Task: estimate the r²SCAN result for BaRh2O6 in P-31m.
Answer: lowest optical-branch frequency at the BZ center (negative for an imaginary mode) 88.29 cm⁻¹

Task: estimate the PBEsol result for Hf2N2Se in P63/mmc (+1.5% biaxial strain in the (0001) plane).
Answer: lowest optical-branch frequency at the BZ center (negative for an imaginary mode) 52.80 cm⁻¹